Simulation summary

a Si dangling bond (backed by two Si and one Ge) near the interface of SiO2 on Si0.5Ge0.5(001) strained to Si, 0.8 Å into the Si0.5Ge0.5 from interface 2, total charge 0, reaction: Si• + HCl → Si-Cl + H | HISS (remark: one path at one site in one model; a route with other bond changes is lower; the released atom ends up bonded, not free; not checked against measurements) | forward barrier 0.66 eV | reverse barrier 1.62 eV
Ir-site Cu at the commensurate IrAl(110)/TaN(0001) heterointerface, with TaN in the WC structure type and Ta-terminated, one solute atom per 1.14 nm², matched at 9:16 surface cells, rotated by 5.9°, TaN strained by -0.4% and -4.2% | DFT (PBEsol) (remark: the same calculation in r2SCAN missed its lab check; an idealized interface, with no sites tried inside the TaN; the conductor would break within itself first) | Rice-Wang change in the work of separation per solute atom (negative if embrittling) (solute on the TaN fracture surface) 0.33 eV
a-GaZnO (Ga:Zn = 1:2), Zn atom (bonded to 4 O; 3.63 Å from the defect) at an O vacancy (charge 0; the missing O was bonded to 2 Ga and 1 Zn; nearest metals Zn at 1.5 Å, Ga at 1.9 Å, Ga at 2.4 Å, Zn at 3.2 Å and Zn at 3.4 Å) | LAK on r2SCAN geometries (remark: such values missed their lab check; a learned potential made the glass) | quadrupole coupling C_Q of ⁶⁷Zn -14.7 MHz
CH3CH(CH3)OH(a) → CH3CH(CH2)OH(a) + H(a) on Ru(0001) precovered with 2.9 trimethylenemethane/nm², 1.02 nm² cell, tmm: trimethylenemethane | r2SCAN+rVV10//rev-vdW-DF2 (remark: the same calculation in rev-vdW-DF2 missed its lab check on clean surfaces' barriers) | activation barrier from the adsorbed reactant 1.05 eV | energy of the transition state relative to the gas-phase reactant 0.65 eV
a-GaZnO (Ga:Zn = 2:1), O atom (bonded to 3 Ga; to 2 Ga and 1 Zn without the defect; 2.40 Å from the defect) at an O vacancy (charge +2; the missing O was bonded to 2 Ga and 1 Zn; nearest metals Ga at 1.9 Å, Ga at 2.0 Å, Zn at 2.0 Å, Zn at 3.2 Å and Ga at 3.3 Å) | HSE06 on r2SCAN geometries (remark: such values missed their lab check; a learned potential made the glass; includes a lasting rearrangement of the glass) | quadrupole coupling C_Q of ¹⁷O 4.48 MHz
a-InGaO (In:Ga = 1:1), O atom (bonded to 2 In and 2 Ga; 2.85 Å from the defect) at interstitial H (charge -1; as H on metal; nearest metals Ga at 1.5 Å, In at 2.0 Å, In at 2.8 Å, Ga at 3.1 Å and In at 3.5 Å) | r2SCAN meta-GGA (remark: not checked against measurements; a learned potential made the glass; usually not the lowest form at this charge; without the cell's charged background, about 0.2 eV higher per unit of positive charge; with the core hole its sign may differ) | initial-state O 1s binding-energy shift (relative to its element's mean in the defect-free film) 0.18 eV | initial-state O 1s binding-energy shift (relative to the same atom without the defect) 0.23 eV
formation of 2 NH2* from N2H4* on Mo(110) at a precoverage of 12.5 CO nm⁻², 1.12 nm² cell | harmonic transition-state theory on RPBE//rev-vdW-DF2 (remark: the reactant is unbound in this method, so this means little) | log10 of the forward rate constant in s⁻¹ (200 °C) 0.7 | log10 of the forward rate constant in s⁻¹ (300 °C) 3.0 | log10 of the forward rate constant in s⁻¹ (400 °C) 4.6
V_O + N near the interface of a-HfO2 on a-SiO2, 0.8 Å into the amorphous SiO2 from interface 1 | r2SCAN meta-GGA (remark: one site in one model; not checked against measurements) | passivation reaction energy (negative if exothermic) exchanging atoms with N2 molecules (Fermi level at mid-gap of amorphous HfO2) -1.62 eV | passivation reaction energy (negative if exothermic) from NH3, releasing 3/2 H2 (Fermi level at mid-gap of amorphous HfO2) -0.64 eV
OsAl in Pm-3m, Sb diffusing by the vacancy mechanism, on Os's site, paired with a vacancy of Os | optB86b-vdW on r2SCAN geometries (remark: the same calculation in r2SCAN missed its lab check; an upper bound) | activation energy of diffusion at a fixed vacancy concentration 2.75 eV
bare La2O3(0001) in its hexagonal polymorph, ordered monolayer of the carboxylic acid C7H6O2 (R-COOH → RCOO* + H*, R = phenyl, H* on a surface anion), 3.74 molecules per nm², 2 per cell | r2SCAN+rVV10 on rev-vdW-DF2 geometries (remark: this kind of calculation missed its lab check; such changes were mostly too negative; includes a rearrangement of the surface) | change in work function on coating (the step in the vacuum level, with no band bending) -1.24 eV
gaseous [ZnF2]2, name: zinc difluoride dimer | G0W0@ωB97X-D3(BJ)//ωB97X-D3(BJ) | binding energy of occupied level 1 (counted from the highest, with levels of like energy grouped) 13.7 eV
aluminum arsenide, C–H defect pair (C_As–H_i), charge 0, C3v symmetry, local vibrational mode: the 7th highest of 9, in a phonon gap | r2SCAN meta-GGA | share of the mode's kinetic energy (on the defect's C) 0.20 | share of the mode's kinetic energy (on an Al 2.02 Å from the defect's C, the highest in share of 3 such) 0.15 | share of the mode's kinetic energy (on an Al 2.02 Å from the defect's C, the 2nd highest in share of 3 such) 0.15 | share of the mode's kinetic energy (on an Al 2.02 Å from the defect's C, the 3rd highest in share of 3 such) 0.15 | share of the mode's kinetic energy (on a nearby As, the highest in share of 3 such) 0.07 | share of the mode's kinetic energy (on a nearby As, the 2nd highest in share of 3 such) 0.07
germanium, N–O defect pair (N_Ge–O_i), at the measured lattice, charge 0, spin 1/2, about C1 symmetry, nucleus: Ge with 3 Ge at 2.45 Å, with the most spin | HSE06 hybrid DFT (remark: the isotropic part lacks core polarization) | principal ⁷³Ge hyperfine value (smallest in size) -166 MHz | principal ⁷³Ge hyperfine value (middle in size) -166 MHz | principal ⁷³Ge hyperfine value (largest in size) -234 MHz
cubic diamond (carbon), As-vacancy complex (As_C–V_C), net spin 1 μB at charge 0 and 0 μB at charge -1 | r2SCAN meta-GGA | mass-weighted displacement ΔQ between the charge states (0/-1) 0.19 amu^½ Å | largest displacement of an atom between the charge states (0/-1) 0.02 Å
bare C54-TiSi2(001), I atom (bonded to Ti, and to Ti of the surface; one of 4 alike) of intact adsorbed TiI4, coverage 0.64 per nm² | RPBE ΔSCF on r2SCAN+rVV10 geometries (remark: not checked against measurements; the thin slab distorts; the surface is metastable, as it has a lower form; partly dissociated, with a bond stretched by over 18%) | core-level I 3d5/2 binding-energy shift (relative to I bonded to Ti in gaseous titanium tetraiodide, after adding the adsorbate-free surface's work function) -2.79 eV
BAs in F-43m, under a constant hydrostatic pressure of 4 GPa, in tension along [100], other stresses relaxed, stress and strain counted from the hydrostatic state | r2SCAN meta-GGA | strain enthalpy (at 15% tensile strain) 244.2 meV/atom | strain enthalpy (at 17.5% tensile strain) 327.0 meV/atom | strain enthalpy (at 20% tensile strain) 419.4 meV/atom | strain enthalpy (at 22.5% tensile strain) 520.2 meV/atom | strain enthalpy (at 25% tensile strain) 627.6 meV/atom | strain enthalpy (at 27.5% tensile strain) 739.6 meV/atom